According to HSE06 ΔSCF on r2SCAN geometries, the metal atom (of those within 4 Å) whose 1s level changes most at interstitial H (charge +1) in amorphous InGaZnO4 of low density (4.75 g/cm³) (remark: not checked against measurements; a learned potential made the glass; without the cell's charged background, about 0.2 eV higher per unit of positive charge; some sites include a lasting rearrangement of the glass) has a core-level Ga 2p binding-energy shift (relative to its element's mean in the defect-free film, mean over 10 sites where that is Ga) of 0.30 eV, a core-level Ga 2p binding-energy shift (relative to its element's mean in the defect-free film, lowest of 10 sites where that is Ga) of -0.30 eV, a core-level Ga 2p binding-energy shift (relative to its element's mean in the defect-free film, highest of 10 sites where that is Ga) of 1.01 eV, a core-level In 3d binding-energy shift (relative to its element's mean in the defect-free film, mean over 11 sites where that is In) of 0.37 eV, a core-level In 3d binding-energy shift (relative to its element's mean in the defect-free film, lowest of 11 sites where that is In) of 0.03 eV and a core-level In 3d binding-energy shift (relative to its element's mean in the defect-free film, highest of 11 sites where that is In) of 0.76 eV.
According to HSE06 ΔSCF on r2SCAN geometries, a Ga atom (neighbours O at 1.89, 1.92, 1.98, 2.00 and 2.01 Å; nearest metal Ga at 2.93 Å; 3.21 Å from the defect) at interstitial H (charge +1; as a hydroxyl; nearest metals Ga at 2.4 Å, Ga at 2.5 Å, Ga at 2.6 Å, Ga at 2.7 Å and Ga at 3.2 Å) in am-Ga<sub>2</sub>O<sub>3</sub> (remark: not checked against measurements; a learned potential made the glass; without the cell's charged background, about 0.2 eV higher per unit of positive charge) has a core-level Ga 2p binding-energy shift (relative to its element's mean in the defect-free film) of 0.17 eV.